Within LDA on r²SCAN+rVV10 geometries, a polar orthorhombic Hf0.5Zr0.5O2(001) thin film (space group Pca2_1) with silicon-terminated CoSi2(001) top and bottom electrodes shorted together (8 cation planes thick, ordered alloy, fluorite-type CoSi2 strained to fit the film, abrupt single-domain model, polarization counted from cubic fluorite, with 1/2 O removed and 1/2 N added for each outermost cation at its top interface, polarized away from the top interface) (remark: not checked against measurements; the electrode is strained by up to 5.1%; includes any change in the interface's reconstruction) is found to have an energy change from the stoichiometric interface (relative to O2 and N2 at 0 K, uncorrected) of 3.08 eV per O replaced.